Simulation summary

Crystal  System  Theory  Remark  Result
interstitial H atom in the vicinity of the a-HfO₂/a-InGa₃Zn₂O₈ interface  amorphous InGa₃Zn₂O₈ layer, 3.3 Å away from interface 2, bonded to 1 oxygen atom(s) when the charge is +1 and 1 when it is -1  hybrid DFT (HSE06)  one site in one model; one charge is only metastable; includes a wider rearrangement of the stack; the H stays a proton, with its electrons on the stack's own atoms; not converged with the cell's size; a charge may be bound only by the small cell; its depth differs with its charge; this method missed its lab check  transition level above valence band of amorphous InGa3Zn2O8 (+1/0) 4.38 eV; transition level below conduction band of amorphous InGa3Zn2O8 (+1/0) -1.52 eV; transition level above valence band of amorphous HfO2 (+1/0) 4.22 eV; transition level below conduction band of amorphous HfO2 (+1/0) 1.34 eV
an O vacancy with added N near the interface of amorphous Al2O3 on amorphous InGa3Zn2O8  0.7 Å into the amorphous Al2O3 from interface 1  TASK  one site in one model; one charge is only metastable; the glass itself may hold the carrier; includes a wider rearrangement of the stack; the same calculation in HSE06 missed its lab check  transition level above valence band of amorphous InGa3Zn2O8 (+2/+1) -0.01 eV